DFT results

With r²SCAN, from the Fermi surface, we obtain for AuGe₂ (Pnnm) an average plasma frequency of 5.73 eV.

With DFT (r2SCAN), we obtain for Sc₉In₃O₂ (P3̄m1) a V/N of 19.1 Å^3/atom.

With DFT (r2SCAN), we obtain for the (0 0 1) facet of Pd₅TlP (P4/mmm) a surface energy σ of 1.17 J/m².

Calculations on BaCu (Cmcm) with rev-vdW-DF2 yield a net magnetization of 0.00 μB/atom.

With DFT-PBEsol, we obtain for H-phase Ti₂AlC an electron-phonon resistivity at 300 K along the direction of highest conductivity of 8.38 μΩ cm, a maximum-to-minimum directional resistivity ratio of 4.10, an electron-phonon resistivity at 77 K in the Ziman approximation of 0.67 μΩ cm, a temperature coefficient of resistivity (TCR) due to electron-phonon scattering at 300 K of 0.448 % per K, a Drude transport lifetime τtr at T = 300 K of 30.1 fs and a plasma frequency (PBEsol) of 3.81 eV.

With DFT (r2SCAN), we obtain for Ho₃CoO₆ (Cmc2₁) (remark: 4f levels left out) a theoretical band gap of 1.00 eV.

Calculations on Hf₂Ge (I4/mcm) with r²SCAN, from the optical spectrum yield a free-carrier plasma energy of 3.84 eV.

Calculations on the (110) surface of ScCu2 (I4/mmm) with DFT (r2SCAN) yield a surface energy σ of 1.41 J/m².

Calculations on CuGaTeS (Cc) with Boltzmann equation in r²SCAN yield a wave-like tunneling fraction of the lattice thermal conductivity at 300 K calculated with r2SCAN of 0.97 %, a max-to-min anisotropy ratio of the phonon thermal conductivity at 300 K from r²SCAN BTE calculations of 1.28, a minimum principal component of κph(300 K) from the BTE at the r²SCAN level of 6.98 W/(m·K), a mean relative phonon linewidth at 300 K (r2SCAN) of 1.9 % and a direction-averaged lattice contribution to the thermal conductivity at 300 K from Boltzmann transport theory at the r2SCAN level of 7.95 W/(m·K).

Calculations on Mg₃Se₂S (Cmc2₁) (temperature: 300) with DFT (r2SCAN) yield a highest principal lattice thermal conductivity (LTC) at 300 K from an r2SCAN phonon BTE calculation of 13.70 W/(m·K), an average LTC at 300 K excluding isotope scattering, from r2SCAN Boltzmann transport calculations of 12.61 W/(m·K), a four-phonon (4ph) share of scattering among the phonons responsible for heat transport at 300 K from the Peierls–Boltzmann equation in r2SCAN of 9.9 %, a Λ at κ_cum/κL = 0.5 (r2SCAN phonon BTE, 300 K) of 125.8 nm, a lattice contribution to the thermal conductivity along a at 300 K (Boltzmann transport, r2SCAN functional) of 10.84 W/(m·K) and a b-axis κl at T = 300 K obtained by solving the BTE with the r²SCAN functional of 11.50 W/(m·K).

Calculations on α-manganese monosulfide (Fm3̄m) with Boltzmann equation in r²SCAN yield an off-diagonal share of the lattice thermal conductivity at 300 K from r2SCAN Boltzmann transport of 3.28 % and a mean ratio of phonon line width to phonon frequency at 300 K (DFT-BTE, r2SCAN) of 6.56 %.

With DFT (r2SCAN), we obtain for AgCrSnSe2S2 (Imm2) a D_calc of 5.34 g/cc, an energy relative to competing phases of 12 meV/atom and a cohesive energy of the solid of 3.54 eV per atom.

With r²SCAN+U, we obtain for the (0001) facet of NaBi₂FeO₆ (R3) (remark: may be polar) a surface energy σ of 0.95 J/m².

Calculations on ScInSn (Cmcm) with DFT (r2SCAN) yield a theoretical band gap of 0.00 eV.

With Meep, on r²SCAN, we obtain for PdSb2 (Pa-3) a wire-grid extinction ratio (ER) at λ = 193 nm of 15.1 dB and a 193 nm transmittance as a wire-grid polarizer of 27 %.

Calculations on the (100) surface of Ti3Sn7O20 (Cmmm) with DFT (r2SCAN) yield a surface energy σ of 1.11 J/m².